Simulation summary

Sn2S3Se (P3m1); DFT-LDA; average DOS within approximately ±0.2 eV of the Fermi level: 0.401 states/eV per atom
tau-MnAl (#123); DFT (PBE); average DOS within approximately ±0.2 eV of the Fermi level: 0.541 states/eV per atom; Fermi velocity averaged over the Fermi surface: 4.612 10⁵ m/s; near-EF spin polarization: -38.97 %; maximum local spin moment: 2.368 Bohr magnetons; vs measured: MnAl (τ, P4/mmm): ordered moment = 1.94 μB (for Mn)
fluorite-type Al2Pt (#225); r2SCAN meta-GGA; average DOS within approximately ±0.2 eV of the Fermi level: 0.374 states/eV per atom; Fermi velocity averaged over the Fermi surface: 10.39 10⁵ m/s
VNb4C5 (#166); r2SCAN meta-GGA; average DOS within approximately ±0.2 eV of the Fermi level: 0.406 states/eV per atom
TiS2 (#164); vdW-DF-C09; average DOS within approximately ±0.2 eV of the Fermi level: 0.181 states/eV per atom; Fermi velocity averaged over the Fermi surface: 3.342 10⁵ m/s; arithmetic mean of the Voigt and Reuss shear moduli: 35.81 GPa; Young's modulus (Voigt–Reuss–Hill average): 86.15 GPa; elastic constant C11: 151.7 GPa; elastic constant C12: 31.16 GPa
RuZrVN3 (#174); DFT (PBE); average DOS within approximately ±0.2 eV of the Fermi level: 0.567 states/eV per atom
SnReSSe3 (P3m1), -3% biaxial strain in the (0001) plane, other dimensions held; PBE+D3(BJ); average DOS within approximately ±0.2 eV of the Fermi level: 0.661 states/eV per atom; energy relative to the unstrained structure: 19.78 meV per atom; ⟨σ∥⟩ (tension positive): -4.715 GPa
hexagonal WC; DFT (PBEsol); average DOS within approximately ±0.2 eV of the Fermi level: 0.146 states/eV per atom; free-carrier plasma energy averaged over all directions: 3.283 eV; intraband plasma frequency ωp (E ∥ ab): 3.313 eV; c-axis Drude plasma frequency: 3.222 eV; direction-averaged resistivity scaling figure of merit (ρ0λ): 25.14 10⁻¹⁶ Ω m²; product of resistivity and electron mean free path in the ab plane: 23.87 10⁻¹⁶ Ω m²
YbSi (#63); r2SCAN+D3(BJ); average DOS within approximately ±0.2 eV of the Fermi level: 0.322 states/eV per atom; Fermi velocity averaged over the Fermi surface: 3.836 10⁵ m/s
V6AsN2 (#149); PW91; average DOS within approximately ±0.2 eV of the Fermi level: 0.798 states/eV per atom
B2 TaRu (Pm-3m); DFT (PBE); average DOS within approximately ±0.2 eV of the Fermi level: 1.537 states/eV per atom; Fermi velocity averaged over the Fermi surface: 3.215 10⁵ m/s
Al2PtIr (#123), +3% biaxial strain in the (001) plane; DFT (PBE); average DOS within approximately ±0.2 eV of the Fermi level: 0.300 states/eV per atom; energy relative to the unstrained structure: 13.77 meV per atom; ⟨σ∥⟩ (tension positive): 4.184 GPa
K6CTe (#187); DFT (PBE) (remark: doubtful); average DOS within approximately ±0.2 eV of the Fermi level: 0.425 states/eV per atom
Mo; DFT (PBEsol); average DOS within approximately ±0.2 eV of the Fermi level: 0.619 states/eV per atom; Fermi velocity averaged over the Fermi surface: 8.054 10⁵ m/s; arithmetic mean of the Voigt and Reuss shear moduli: 128.6 GPa; Young's modulus (Voigt–Reuss–Hill average): 334.4 GPa; elastic constant C11: 496.8 GPa; elastic constant C12: 170.4 GPa; vs measured: shear modulus = 125 GPa (bcc, polycrystal), Young's modulus = 343 GPa (single crystal or bulk), C11 = 463.7 GPa (single crystal, 273 K), C12 = 176 GPa (single crystal, 293 K, ultrasonic)
TiHfCSi (#31), -1.2% biaxial strain in the (001) plane; SCAN; average DOS within approximately ±0.2 eV of the Fermi level: 0.385 states/eV per atom; energy relative to the unstrained structure: 4.409 meV per atom; ⟨σ∥⟩ (tension positive): -4.097 GPa
Ga2SrH2 (#164), on the lattice of BaGa2H2; DFT (PBEsol); average DOS within approximately ±0.2 eV of the Fermi level: 0.046 states/eV per atom